* (11$\bar{2}$0) Ge$_{4}$Si$_{3}$C surface (space group #156), 3.8 Å thick layer: PW91 electron affinity χ 4.3 eV
* BiAgAsCl (space group #160), 2D sheet, 1L: PBE+D3(BJ) (remark: doubtful) electron affinity χ 3.6 eV
* (1 1 0) CsCl-type thallium iodide surface, 14.9 Å thick layer: SCAN electron affinity χ 3.7 eV [experimental value: TlI (Cmcm): electron affinity 3 eV (p-type)]
* (1 1 0) zincblende aluminum phosphide surface (space group #216), 3.9 Å thick layer: LDA electron affinity χ 4.0 eV
* (0 1 0) B$_{4}$N$_{3}$P surface (space group #8), 6.5 Å thick layer: PBEsol electron affinity χ 4.3 eV
* AlBN2 (space group R3m), (11-20) surface, 4.3 Å film: r2SCAN electron affinity χ 3.3 eV
* (0 1 0) Sc$_{2}$InBN$_{4}$ surface (space group #8), 3.4 Å thick layer: PBE (remark: doubtful: the cells may differ in a second way, such as a distortion that only some of them made, so their differences needn't come from the stated change) electron affinity χ 3.4 eV
* (1 1 0) InSc$_{4}$N$_{5}$ surface (space group #139), 9.0 Å thick layer: PBEsol electron affinity χ 3.1 eV